N<sub>2</sub>Ti<sub>3</sub>Zr (Amm2), (010) facet, 13.9 Å thick layer | DFT-r2SCAN | calculated energy gap 0.0 eV
Cu4Al (C2/m) | vdW-DF | calculated energy gap 0.0 eV
Ga<sub>4</sub>SSe<sub>4</sub>Te (Pmm2) | DFT (LDA) | calculated energy gap 1.6 eV
AsBiS<sub>6</sub>Sr (P312) | HSE12 | calculated energy gap 1.0 eV
TaRu2 (I41/amd), (001) surface, 6.0 Å film | DFT-HSE06 | calculated energy gap 0.0 eV
Ge<sub>2</sub>Mn (I4/mcm), (100) facet, 11.7 Å thick layer | DFT (LDA) | calculated energy gap 0.0 eV
HfMoO<sub>9</sub>W (P4mm) | DFT-HSE06 | calculated energy gap 0.0 eV
Cd<sub>4</sub>S<sub>4</sub>SeZn (R3m) | DFT-PBEsol | calculated energy gap 1.0 eV